NpBa2LiO6 (Fm-3m)
functional: HSE06
calculated least direct gap: 2.95 eV

YF3 (P-3c1)
functional: HSE06
calculated least direct gap: 10.02 eV

Zn2GeSe4 (I-4)
functional: HSE06
calculated least direct gap: 2.05 eV

tetragonal BaCN2
functional: HSE06
calculated least direct gap: 4.03 eV

ZnYRbTe3 (R3m)
functional: HSE06
calculated least direct gap: 1.97 eV

CuTlO (C2/m)
functional: HSE06
calculated least direct gap: 1.82 eV

PbHfO4 (I41/a)
functional: HSE06
calculated least direct gap: 2.90 eV

SnZnF6 (Pn-3)
functional: HSE06
calculated least direct gap: 6.29 eV
density: 4.13 g/cm³

zinc-blende BeSe (F-43m)
functional: HSE06
calculated least direct gap: 5.43 eV
density: 4.27 g/cm³
energy above competing phases: -939 meV/atom
lab value: smallest direct gap = 5.5 eV (zincblende, direct gap at zone centre), density = 4.315 g/cm³ (sphalerite)

Re3Se4Br (P2_1/c)
functional: HSE06
calculated least direct gap: 2.23 eV

Ba(BrO3)2 (C2/c)
functional: HSE06
calculated least direct gap: 6.03 eV

TmOF (R-3m)
functional: HSE06
remark: 4f levels left out
calculated least direct gap: 7.03 eV

Y2O5Se (Pnma)
functional: HSE06
calculated least direct gap: 5.51 eV

InOF (Fddd)
functional: HSE06
calculated least direct gap: 3.67 eV

NaLaTe2 (R-3m)
functional: HSE06
calculated least direct gap: 2.85 eV

PbSbF5 (Pbcm)
functional: r2SCAN
calculated least direct gap: 5.06 eV